First-principles data

Formula  Symmetry  System  Method  Remark  Result  experimental value
CuScSeS  C2/m  conduction electrons  HSE06 with spin–orbit coupling  -  Seebeck coefficient at 600 K (doping 1e+18 per cm³) -679 μV/K; Seebeck coefficient at 600 K (doping 1e+19 per cm³) -481 μV/K; Seebeck coefficient at 600 K (doping 1e+20 per cm³) -284 μV/K; Seebeck coefficient at 600 K (doping 1e+21 per cm³) -113 μV/K  -
ScMo2O7F  P2/c  at 300 K  r²SCAN  -  lattice thermal conductivity (a) 5.7 W/(m K); lattice thermal conductivity (b) 4.2 W/(m K); lattice thermal conductivity (c) 5.4 W/(m K)  -
Nb12MoO33  P1  -  r²SCAN  signs depend on the cell's orientation  second-harmonic coefficient (d13) 0.74 pm/V; second-harmonic coefficient (d12) -0.69 pm/V; second-harmonic coefficient (d14) -0.13 pm/V; second-harmonic coefficient (d11) 0.05 pm/V; second-harmonic coefficient (d31) -0.01 pm/V; second-harmonic coefficient (d22) -0.01 pm/V  -
Fe2SeS3  Pm  -  r²SCAN  signs depend on the cell's orientation  second-harmonic coefficient (d11) 20.3 pm/V; second-harmonic coefficient (d31) 14.4 pm/V; second-harmonic coefficient (d13) 13.3 pm/V; second-harmonic coefficient (d12) 11.8 pm/V; second-harmonic coefficient (d32) 9.65 pm/V; second-harmonic coefficient (d33) -5.24 pm/V  -
Zr2Pt2InSb  I-42d  at 600 K  r²SCAN  -  lattice thermal conductivity 6.3 W/(m K); isotopically pure lattice thermal conductivity 6.4 W/(m K); lattice thermal conductivity in 100 nm grains 4.2 W/(m K); lattice thermal diffusivity 3.3 mm²/s; isochoric heat capacity 1.89 MJ/(m³ K); heat capacity weighted anharmonic linewidth percent of frequency 0.91  -
Ag3TaS4  P-43m  Ta 4f photoelectron line, reference: tantalum, in space group 229  r²SCAN  -  binding energy from the valence band top 23.99 eV; binding energy shift 2.39 eV; initial state part of the shift 1.32 eV; screening part of the shift 1.07 eV  -
BaNi2S4  P21/m  -  r2SCAN with spin–orbit coupling  The undoped crystal's own electrons and holes change the coefficient by 10 μV/K or more up to 10¹⁸ per cm³ at 600 K and up to 10²⁰ at 900 K, and the second set's often at heavier doping and lower temperature too. Those values, of which some even have their sign reversed, hang on the gap, and on giving electrons and holes the same relaxation time. r2SCAN usually makes a gap too narrow. HSE06 gives these bands a gap of 1.95 eV  undoped conductivity over relaxation time (best conducting, 600 K) 0.0094 ×10¹⁸ per Ω m s; undoped conductivity over relaxation time (best conducting, 900 K) 0.19 ×10¹⁸ per Ω m s; undoped conductivity over relaxation time (second, 600 K) 0.0043 ×10¹⁸ per Ω m s; undoped conductivity over relaxation time (second, 900 K) 0.084 ×10¹⁸ per Ω m s; undoped conductivity over relaxation time (third, 600 K) 0.0037 ×10¹⁸ per Ω m s; undoped conductivity over relaxation time (third, 900 K) 0.077 ×10¹⁸ per Ω m s  -
TiRu7O16  Immm  at 300 K  r²SCAN  -  lattice thermal conductivity 15 W/(m K); isotopically pure lattice thermal conductivity 15 W/(m K); lattice thermal conductivity in 100 nm grains 8.0 W/(m K); lattice thermal diffusivity 5.2 mm²/s; isochoric heat capacity 2.90 MJ/(m³ K); heat capacity weighted anharmonic linewidth percent of frequency 1.4  -
SrSc2S4  Pnma  hole-type charge carriers  HSE06 with spin–orbit coupling  -  Seebeck coefficient at 300 K (doping 1e+18 per cm³) 490 μV/K; Seebeck coefficient at 300 K (doping 1e+19 per cm³) 294 μV/K; Seebeck coefficient at 300 K (doping 1e+20 per cm³) 118 μV/K; Seebeck coefficient at 300 K (doping 1e+21 per cm³) 45 μV/K  -
Ba3P3N7  P2/c  at 300 K  r²SCAN  -  lattice thermal conductivity (a) 6.8 W/(m K); lattice thermal conductivity (b) 3.5 W/(m K); lattice thermal conductivity (c) 8.9 W/(m K)  -
Ba3Zn5In2O11  F-43m  -  r²SCAN  -  electron Frohlich coupling 1.56; electron polaron binding 80 meV; electron polaron mass 0.37 m_e; hole Frohlich coupling 5.96; mean longitudinal polar phonon 50 meV  -
orthorhombic Np  -  -  PBEsol with spin–orbit coupling  -  resistivity at 300 K (a) 100 μΩ cm; resistivity at 300 K (b) 100 μΩ cm; resistivity at 300 K (c) 90 μΩ cm  resistivity 118 μΩ cm (295 K, residual resistivity subtracted), resistivity 116 μΩ cm (273 K, ideal, residual resistivity subtracted)